Calculated properties

We ran r²SCAN with HSE06 band edges on the point defect B_i in zinc blende ZnS (with the pure elements as reservoirs) (remark: a lower state may be missing; not checked against measurements) and found that its formation energy ΔEf with the Fermi level at the center of the bandgap is 4.12 eV and its favored charge state for the Fermi level at the gap center is 1 e.
When the point defect Sr_Hf in ZrHfO4 (space group Cmmm) (with the pure elements as reservoirs) is calculated with rev-vdW-DF2 with HSE06 band edges (remark: not checked against measurements), the formation energy ΔEf with the Fermi level at the center of the bandgap is 3.98 eV and the favored charge state for the Fermi level at the gap center is -2 e.
When the point defect Cu_In in Al3InP4 (space group P-43m) (an ordered alloy, with the pure elements as reservoirs) is calculated with hybrid DFT (HSE06) (remark: not checked against measurements), the formation energy ΔEf with the Fermi level at the center of the bandgap is 1.91 eV, the favored charge state for the Fermi level at the gap center is -1 e, the formation energy E_f of the defect with charge +1 for a Fermi level at the top of the valence band is 2.40 eV, the formation energy E_f of the defect with charge 0 for a Fermi level at the top of the valence band is 2.46 eV, the formation energy E_f of the defect with charge -1 for a Fermi level at the top of the valence band is 3.11 eV and the formation energy E_f of the defect with charge -2 for a Fermi level at the top of the valence band is 4.32 eV.
When the point defect Pb_Hf in hafnon (HfSiO4) (with the pure elements as reservoirs) is calculated with rev-vdW-DF2 with HSE06 band edges (remark: not checked against measurements), the formation energy ΔEf with the Fermi level at the center of the bandgap is 9.23 eV and the favored charge state for the Fermi level at the gap center is -1 e.
When the point defect Ru_i in BiSbTe3 (space group P2/m) (an ordered alloy, with the pure elements as reservoirs) is calculated with rev-vdW-DF2 with HSE06 band edges (remark: an unsure finite-size correction; a lower state may be missing; not checked against measurements), the formation energy ΔEf with the Fermi level at the center of the bandgap is 1.59 eV and the favored charge state for the Fermi level at the gap center is 1 e.
When Mg on Si's site in GeSi3 (space group P-4m2) (an ordered alloy, on the 2g site with 2 Si + 2 Ge neighbours at a mean 2.38 Å, with the pure elements as reservoirs) is calculated with r²SCAN with HSE06 band edges (remark: not checked against measurements), the formation energy ΔEf with the Fermi level at the center of the bandgap is 2.26 eV and the favored charge state for the Fermi level at the gap center is -1 e.
When the point defect Re_Mg in Zn3MgSe4 (space group P-43m) (an ordered alloy, with the pure elements as reservoirs) is calculated with rev-vdW-DF2 with HSE06 band edges (remark: not checked against measurements), the formation energy ΔEf with the Fermi level at the center of the bandgap is 5.36 eV and the favored charge state for the Fermi level at the gap center is 1 e.
We ran rev-vdW-DF2 with HSE06 band edges on Rh on B's site in cubic BAs (space group F-43m) (with the pure elements as reservoirs) (remark: not checked against measurements) and found that its formation energy ΔEf with the Fermi level at the center of the bandgap is 2.55 eV and its favored charge state for the Fermi level at the gap center is 0.00 e.